r²SCAN+D3(BJ) predicts that N2S3O2 [C2/c] (remark: without LO-TO splitting) has a maximum zone-center phonon frequency (no LO-TO splitting) of 1209 cm⁻¹.

PET-OMat-S (machine-learned potential) gives TiFe2Pb [Fm-3m] an average volume per atom of 14.5 Å³/atom.